Calculated properties

Q: What does DFT-HSE06 give for a defect pair of a carbon-on-silicon antisite defect and a substitutional vanadium impurity at the silicon site in 4H-SiC in P63mc, hexagonal (4H polytype, charge -1, spin 1, on the quasi-cubic site of Si and the quasi-cubic site of Si, about C1 symmetry, nucleus: Si with 4 C at 1.88 to 1.92 Å, 3.03 Å from the atom with the most spin)?
A: The spin-up minus spin-down electron count in the atom's Voronoi cell is 0.010 electrons, the atomic s spin population ρ_s (PAW sphere) is 0.003 electrons and the l = 1 component of the spin population in the atom's PAW sphere is 0.004 electrons.

Q: What does r²SCAN on HSE06 geometries give for the Ti_Hf-Va_O complex in ferroelectric orthorhombic HfO2 (charge -1, spin 1/2, on the O site with 4 Hf at a mean 2.18 Å, about C1 symmetry, nucleus: Ti with 6 O at 1.99 to 2.56 Å, part of the defect and with the most spin) (remark: the electron may be partly the host's own)?
A: The spin-up minus spin-down electron count in the atom's Voronoi cell is 0.871 electrons.

Task: estimate the r²SCAN on HSE06 geometries result for the C_O-Si_Hf complex in ordered Hf0.5Zr0.5O2 in Pc, monoclinic (polar orthorhombic phase, Hf and Zr in alternate (001) planes, charge +1, spin 1/2, on the O site with 2 Hf and 1 Zr at a mean 2.11 Å, about C1 symmetry, nucleus: Si with 3 O at 1.65 to 1.70 Å and 1 C at 1.85 Å, part of the defect, 1.85 Å from the atom with the most spin).
Answer: spin-up minus spin-down electron count in the atom's Voronoi cell 0.025 electrons

Task: estimate the DFT-HSE06 result for Hf_Ga in zinc-blende GaAs (charge 0, spin 1/2, about D2 symmetry, nucleus: Ga with 4 As at 2.44 to 2.46 Å, 4.07 Å from the atom with the most spin, mean of 4 alike).
Answer: spin-up minus spin-down electron count in the atom's Voronoi cell 0.021 electrons, atomic s spin population ρ_s (PAW sphere) 0.013 electrons and l = 1 component of the spin population in the atom's PAW sphere 0.009 electrons